DFT results

We ran RPBE//rev-vdW-DF2 on CH₂NC(CH₃)NC* → CHNC(CH₃)NC* + H* on Ru(10-15) (remark: not checked against measurements) and found that its reaction energy E_rxn, non-interacting separate adsorbates is 0.03 eV.
We ran RPBE//rev-vdW-DF2 on breakdown of Al(CH₃)₂Br already adsorbed on molybdenum (321) into Al(CH₃)Br* and CH₃* (remark: this method puts whole depositions too far uphill) and found that its reaction energy E_rxn, non-interacting separate adsorbates is -0.56 eV.